First-principles data

When Al$_2$PSb [#122] is calculated with r2SCAN+rVV10, the volumetric mass density is 3.52 g cm⁻³, the decomposition energy (negative if stable) is 36 meV/atom and the crystal binding energy relative to isolated atoms is 3.90 eV atom⁻¹. We ran the study of a defect (r2SCAN, against HSE06's band edges, with one trapped carrier's self-interaction removed) on N replacing Se (N$_{Se}$) in BeMgSe$_2$ [#122] and found that its ΔH$_f$ of the defect at E$_F$ = E$_{VBM}$ + E$_g$/2 in its most favorable growth limit is 1.75 eV. When the (201) surface plane of Ga$_2$MgTb$_2$ [#127] is calculated with r²SCAN, the surface energy σ is 1.1 J/m². We ran r2SCAN+rVV10 on Al$_2$Cu$_2$SeTe$_3$ [#5] and found that its bulk elastic modulus is 62 GPa. When Se$_5$Te [#5] is calculated with HSE06 with spin-orbit coupling, the E$_g$,dir − E$_g$ (HSE06+SOC) is 0.06 eV and the spin–orbit lowering of the HSE06 gap E$_g$ is 0.07 eV. When HgBeTe2 [I-42d] is calculated with a search for surface states (r2SCAN+rVV10) (remark: may differ on a face or cut of like energy), the calculated surface E$_g$ with a semi-local functional is 1.45 eV. We ran r²SCAN on TiPt2 [Immm] and found that its shear modulus is 82 GPa and its tensile modulus is 220 GPa. When CaNi$_{24}$O$_{72}$Sr$_{23}$ [#8] is calculated with r2SCAN+U, the calculated band gap is 2.0 eV.